* hydroxylated α-cristobalite SiO2(101) (single silanols, 4.9 OH/nm²), band of the bend of OH bonded to Hf and Si (one mode per cell) at the reacting site after the step O-HfBr3* + H2O → O-HfBr2(OH)* + HBr (earlier: HfBr4 binds at O-H and loses Br as HBr), 1.6 nm² supercell: rev-vdW-DF2 (remark: not checked against measurements; the product may have lower forms) infrared intensity I⊥ (per cell, field perpendicular to the surface plane) 15 km/mol
* otherwise H-covered Si(111), band of the Si-Si stretch of SiH bonded to two Cl and Si (mixed with the motion of the slab's own bonds; symmetric Si-Cl stretch of Cl bonded to Si; one mode per cell) at the reacting site after the step SiHCl3(g) → SiHCl2* + Cl* (at two neighbouring top atoms (bare Si and bare Si)), 1.2 nm² cell: PBEsol (remark: not checked against measurements; the product may have lower forms; less sure, as it couples to atoms that were held) infrared intensity I⊥ (per cell, field perpendicular to the surface plane) 1.6 km/mol